First-principles data

We ran BEEF-vdW on a (0001) film of Fe2Co3 (about 10 Å thick ({111} on the underlying cubic axes), with Ru for the outermost Fe) and found that its work function is 5.4 eV.

We ran HISS on a (101)-oriented surface of tetragonal Sr₆Sb₃O₂ in I4/mmm, No. 139 (9.7-Å-thick slab) and found that its work function is 3.4 eV.